revTPSS run on rutile SnO2, (001) in-plane biaxial strain of -0.8% finished: average electron effective mass = 0.18 m0 [experiment: unstrained SnO2 (rutile, P42/mnm): electron mass 0.24 m_e]
GLLB-SC run on Ge4SSeTe2 (No. 6), under +2.25% shear between [100] and [010] finished: average electron effective mass = 0.32 m0
PBE+D3(BJ) run on B3 AlSb, (111) in-plane biaxial strain of +1.2% finished: average electron effective mass = 0.17 m0 [experiment: unstrained AlSb (F-43m): electron mass 0.3 m_e (approximate)]
DFT-PBE run on Pb2ZrSnO6 (No. 38), (001) in-plane biaxial strain of +2% finished: average electron effective mass = 0.34 m0
WC run on PbHgSSe (No. 160) finished: average electron effective mass = 0.21 m0
GLLB-SC run on AlGaO3 (No. 161), +1% uniaxial strain parallel to [0001] finished: average electron effective mass = 0.38 m0
DFT-PBEsol run on ZrP2S6 (No. 43) finished: average electron effective mass = 1.74 m0
revPBE run on Ta2O5 (No. 59), -1.5% uniaxial strain parallel to [001] finished: average electron effective mass = 0.40 m0
DFT-PBE run on InCu7O4 (C2/m), +3.6% biaxial strain in the (001) plane, other dimensions held (remark: doubtful) finished: average electron effective mass = 0.55 m0
DFT-PBE run on HfMoO5 (Pm) (remark: doubtful: the k-points may have missed a band edge, or a crossing of bands) finished: average electron effective mass = 0.81 m0
DFT (LDA) run on InAl3PAs3 (No. 6), -2.4% uniaxial strain parallel to [001] finished: average electron effective mass = 0.27 m0
optB88-vdW run on ZnCdTe2 (P3m1), -1.5% uniaxial strain along [11-20] finished: average electron effective mass = 0.06 m0